RhZn2Al6 (P-62m), (10-10) surface, 6.1 Å film / r²SCAN+D3(BJ)-ATM / density of states within about 0.2 eV of the Fermi energy: 0.375 states/eV per atom
Cs3AgF4 (Immm), (100) surface, 8.1 Å film / HISS / calculated E$_g$^dir: 4.200 eV
Ag$_2$GeMgO$_4$ (I$\bar{4}$) / vdW-DF-C09 (remark: doubtful: the gap is so narrow that the bands may be inverted) / reciprocal of the direction-averaged inverse hole effective mass: 2.583 m_0
MnNiSn (P63/mmc), (11-20) surface, 4.3 Å film / HSE06 / work function Φ: 4.37 eV
SrPdInGa3 (Cmcm) / PET-OMat-S (machine-learned potential) / Debye temperature from elastic constants: 229.2 K
Mg-Pt-Ag compound Mg$_4$Pt$_2$Ag (R$\bar{3}$m), (0001) facet, d$_{slab}$ = 14.2 Å / r²SCAN / average nearest-neighbor distance: 2.683 Å / slab thickness between the outermost nuclei: 12.54 Å / min. internuclear distance: 2.661 Å
CdSiP2 (I-42d), Mn substituting for Si, 1 in 10 / PBEsol+SOC / total magnetic moment per cell: 3 Bohr magnetons / largest atomic spin magnetic moment: 2.976 Bohr magnetons / maximum on-site orbital magnetic moment (absolute value): 0.001 Bohr magnetons
niobium selenide (NbSe$_4$) (P4/mcc), (100) facet, d$_{slab}$ = 17.6 Å / r²SCAN / calculated band-gap energy: 0.00 eV
potassium tantalum tin oxide (K$_2$TaSnO$_6$) (Fm$\bar{3}$m), Sb substitutional on Sn (SbSn), site fraction 1/4 / HSE06 / density of states within about 0.4 eV of the Fermi energy: 0.352 states/eV per atom
S$_7$SeTa$_3$W (Cm), I substitutional on S (IS) (site 6 of 7), site fraction 1/21 / HSE06 / density of states within about 0.4 eV of the Fermi energy: 0.406 states/eV per atom
Pd-Au-In compound Pd$_5$AuIn$_2$ (I4/mmm), neutral antisite In on the Pd sublattice (InPd) (next to 4 In and 8 Pd), supercell of 32 atoms / MGGAC (remark: doubtful) / density of states within about 0.4 eV of the Fermi energy: 0.256 states/eV per atom
Zr-Ir-Pt compound Zr$_4$IrPt (P4/mcc), (101) facet, d$_{slab}$ = 8.4 Å / r²SCAN+SOC (remark: doubtful: it includes the strain energy of another functional's geometry) / γ$_{surf}$: 1.84 J/m^2